Computed values

Task: estimate the DFT (r2SCAN) result for Sr$_{2}$AgTcO$_{6}$ (P2$_{1}$/c, monoclinic).
Answer: magnetization M 0.00 Bohr magnetons per atom

Task: estimate the DFT (r2SCAN) result for LiAgAlBS4 (I-4).
Answer: crystallographic density D$_{x}$ 3.20 g/cm³ and cohesive energy of the solid 4.14 eV/atom